First-principles data

- gas-phase dissociative electron attachment e⁻ + SnMe3(NH2) → SnMe3⁻ + NH2: ωB97M-V//ωB97X-D3(BJ) (remark: not checked against measurements) thermochemical threshold energy at 0 K 1.75 eV
- 2-atom W cluster on the β-Si₃N₄(10-10) surface terminated by 4.5 NH₂ and 4.5 NH per nm², best structure from the search, no reaction with the substrate: rev-vdW-DF2 (remark: the same calculation in r2SCAN+rVV10 missed its lab check; may include a change of the surface itself; rests on an intact structure that is metastable against reacting with the surface) binding energy per atom against isolated adatoms (positive if bound) 2.54 eV, energy to detach one atom as an isolated adatom 5.08 eV
- gaseous PtH(NH2)Cl2(CO)2: ωB97X-D3(BJ) dipole moment 2.01 D
- diffusion of the Sc self-interstitial along the coincidence interface of Al3Sc(111) with two sheets of graphene, supercell with 3:16 surface unit cells, rotation angle 30°, in-plane strains in graphene of 1.8% and 1.8%: RPBE+D4 (remark: the same calculation in r2SCAN missed its lab check; an idealized interface) migration barrier (along [10-1]) 0.69 eV, migration barrier (along [-12-1]) 0.69 eV
- Al(C₂H₅)₃ adsorbed on the Cl-precovered Al-terminated θ-CuAl₂(001) surface (8.2 Cl atoms/nm²), 1.46 nm² of surface per periodic cell: rev-vdW-DF2 (remark: a rough estimate, and no saddle) energy to press the molecule through the layer, relative to the gas 0.15 eV
- diamond cubic Si (Fd-3m), Se on Si's site next to interstitial O, charge +1, Cs symmetry, local vibrational mode: the 2nd highest of 2, mostly of atoms other than the defect's O: r²SCAN isotope shift of the harmonic wavenumber (¹⁸O in place of ¹⁶O at the defect's O) -3.0 cm-1
- Ir (Fm-3m), free-standing 0.22 nm thick (111) film, 1 atomic layer: PBEsol on rescaled r2SCAN geometries (remark: this method missed its lab check on elements' work functions; the relaxation wasn't fully converged) work function 6.28 eV
- gas-phase dissociative ionization e⁻ + C5Me5H → C10H15 (SMILES [CH2]C1=C(C)C(C)C(C)=C1C) + H⁺ + 2 e⁻, parent molecule: pentamethylcyclopentadiene: PBE0-D3(BJ)//ωB97X-D3(BJ) thermochemical threshold energy at 0 K 17.09 eV
- SiI₃OH adsorbate on a Mo/Si-terminated (110) slab of tetragonal MoSi₂: r2SCAN+rVV10//rev-vdW-DF2 (remark: the same calculation in rev-vdW-DF2 missed its lab check on binding energies) harmonic free energy of adsorption at 10 Pa (200 °C) -1.47 eV, harmonic free energy of adsorption at 10 Pa (300 °C) -1.19 eV, harmonic free energy of adsorption at 10 Pa (400 °C) -0.91 eV
- bimolecular gas-phase abstraction step Cl + SiH₄ → SiH₃ + HCl: ωB97M-V//ωB97X-D3(BJ) reaction enthalpy at 298 K -44.2 kJ/mol, Gibbs energy of reaction at 100 °C and 1 bar -56.9 kJ/mol, Gibbs energy of reaction at 200 °C and 1 bar -60.4 kJ/mol, Gibbs energy of reaction at 300 °C and 1 bar -63.9 kJ/mol, Gibbs energy of reaction at 400 °C and 1 bar -67.3 kJ/mol
- gas-phase reaction e + Mo(C₆H₆)(CO)₃ → CO⁺ + Mo(C₆H₆)(CO)₂ + 2e: r2SCAN-D4//ωB97X-D3(BJ) (remark: not checked against measurements) thermochemical threshold energy at 0 K 16.30 eV
- a single Sn adatom on graphene: transition-state theory on rev-vdW-DF2 with r2SCAN+rVV10's prefactor (remark: the same calculation in r2SCAN+rVV10 missed its lab check on barriers; only a scale, as the barrier is under 3 kT) rate per path of hopping in the easiest direction (25 °C) 3.4e+11 s⁻¹, rate per path of hopping in the easiest direction (100 °C) 3.5e+11 s⁻¹, rate per path of hopping in the easiest direction (250 °C) 3.7e+11 s⁻¹, rate per path of hopping in the easiest direction (400 °C) 3.8e+11 s⁻¹
- adsorbate-free Mo (110) facet, O atom (in C10H14CuO4; bonded to C, and to Mo of the surface) of the adsorbed product of the step Cu(acac)2 → Cu(acac)* + acac*, adsorption density 0.89 nm⁻²: RPBE ΔSCF on r2SCAN+rVV10 geometries (remark: not checked against measurements; the product may have lower forms) core-level O 1s binding-energy shift (relative to O bonded to 2 H in gaseous H2O, after adding the adsorbate-free surface's work function) -4.65 eV
- underdense amorphous InGaZnO₄ of density 5.24 g/cm³, O atom (bonded to 1 In, 1 Ga and 1 Zn; 3.00 Å from the defect) at interstitial H (charge +1; as a hydroxyl; nearest metals Ga at 2.5 Å, Ga at 2.6 Å, Zn at 2.6 Å, In at 2.7 Å and Ga at 2.9 Å): r²SCAN (remark: such values missed their lab check; a learned potential made the glass) quadrupole coupling C_Q of ¹⁷O -4.59 MHz, field-gradient asymmetry η 0.75
- sapphire (aluminum oxide), interstitial aluminum (Alᵢ), charge -2, spin 1/2, about C3 symmetry, nucleus: Al with 6 O at 2.00 to 2.14 Å, 2.41 Å from the atom with the most spin: DD-PBE0 on HSE06 geometries (remark: the state is in doubt) quadrupole coupling eQVzz/h of ²⁷Al -14.1 MHz, net spin on the atom (in its Voronoi cell) 0.013 electrons
- the gas-phase reaction InH2(vinyl) → InH + C2H4: transition-state theory on r2SCAN-D4//PBE0-D3(BJ) (remark: not checked against measurements) log10 of the high-pressure rate constant in s⁻¹ (200 °C) -8.9, log10 of the high-pressure rate constant in s⁻¹ (300 °C) -5.0, log10 of the high-pressure rate constant in s⁻¹ (400 °C) -2.3